HSE06 ΔSCF on r2SCAN geometries gives interstitial C (Cᵢ) in β-Si₃N₄ (charge +4, atom: N with 1 C at 1.33 Å and 2 Si at 1.77 Å, 1.3 Å from the defect) (remark: such values missed their lab check) a core-level N 1s binding-energy shift (relative to the same site in the perfect crystal) of 4.33 eV and a core-level N 1s binding-energy shift (relative to the mean over N's sites in the perfect crystal) of 4.43 eV.
HSE06 ΔSCF on r2SCAN+rVV10 geometries predicts that an N atom (in C7H15N2, which has no bond to the surface; bonded to H and 2 C; donating an H bond to O; one of 2 alike) of reacted N,N'-dimethyl-2,4-pentanediimine (enamine) (turned into C7H15N2 (with H from the slab, with no bond to the surface)) on α-cristobalite SiO2(101) with 4.9 single silanols per nm² (coverage 0.61 per nm²) (remark: not checked against measurements; other products may be lower) has a core-level N 1s binding-energy shift (relative to N bonded to H and 2 C in gaseous Hnacnac) of 0.80 eV.